First-principles data

Compound, Space group, Theory, Magnetization M [μ_B/atom]
Cs₂CuF₆ (cesium copper fluoride), No. 139, r²SCAN+rVV10, 0.11
Lu₃Ni₂Tl₄ intermetallic, No. 174, r2SCAN, 0.00
L21 YAu₂In, -, r2SCAN, 0.00
CsAcHgTe3, Cmcm, r2SCAN, 0.00
Ca₅V₄O₉ (calcium vanadium oxide), No. 12, PBEsol, 0.00
TlYS₂ (thallium yttrium sulfide), No. 166, r²SCAN+rVV10, 0.00
Tl₃NiCl₅ (thallium nickel chloride), No. 140, PBE, 0.00
KNa2BN2, I4/mmm, r²SCAN+rVV10, 0.00